Simulation summary

Q: What does r²SCAN give for LaRhGe (space group P4/nmm) (no spin)?
A: The density ρ is 7.90 g/cm^3, the atomization energy per atom is 5.35 eV/atom and the total density of states (TDOS) at EF is 0.518 per eV per atom.

Task: estimate the r²SCAN result for MgWO4·H2O (space group Pnma).
Answer: density ρ 4.55 g/cm^3, decomposition energy (negative if stable) 30 meV atom⁻¹ and atomization energy per atom 5.26 eV/atom

Q: What does GGA-PBEsol give for Cu15BeB16PSe31 (space group P1)?
A: The density ρ is 5.72 g/cm^3 and the decomposition energy (negative if stable) is 53 meV atom⁻¹.

Q: What does r²SCAN give for AgVB2O6 (space group Cmc2_1)?
A: The density ρ is 3.64 g/cm^3, the decomposition energy (negative if stable) is 62 meV atom⁻¹ and the atomization energy per atom is 5.84 eV/atom.